Computed values

* V47WN24 [Cm]: r2SCAN meta-GGA magnetic moment per atom 0.00 Bohr magnetons per atom
* Hf3GeO8 [I-42m], start: r²SCAN: G0W0 from r2SCAN smallest direct energy gap from single-shot GW with r²SCAN orbitals and eigenvalues 7.13 eV, direct QP gap minus fundamental QP gap (G_0W_0 from r2SCAN) 0.22 eV
* CaLaNiFeO6 [Pc], neutral O vacancy: r2SCAN meta-GGA change in total cell magnetization due to one vacancy 2 Bohr magnetons
* Mg3Nb2O8 [C2/m], (010)-oriented surface: r2SCAN meta-GGA IP 6.57 eV
* Cs12PdIr3F28 [Immm], (010)-oriented surface: r2SCAN meta-GGA γ_surf 0.23 J m⁻²
* Sc4AgZn3 [R-3m], (01-15)-oriented surface: r2SCAN meta-GGA γ_surf 1.49 J m⁻²
* Gd3CdAlS7 [P63]: r2SCAN+U ΔSCF, scaled to measurement estimated position of the lowest-energy 4f–5d absorption of trivalent cerium 2.88 eV
* In7Ga8Al16MoO48 [C2]: r2SCAN meta-GGA elastic shear modulus 67 GPa, Young's modulus of elasticity 170 GPa